First-principles data

## reconstructed bare monoclinic HfO2(001) with O then replaced by 2 F at 8.5 per nm², recoil ejection of F from the surface, F recoil perpendicular to and away from the surface, site 2.54 Å below the outermost atom, 3 F–Hf surface bonds, cell area 1.06 nm², 0 K
r2SCAN results
mean length of its F-Hf bonds to the surface before the kick: 2.27 angstrom
net Bader charge of the kicked fluorine atom prior to recoil: -0.79 e
mean Bader charge on the bonded Hf neighbors before the kick: 2.71 e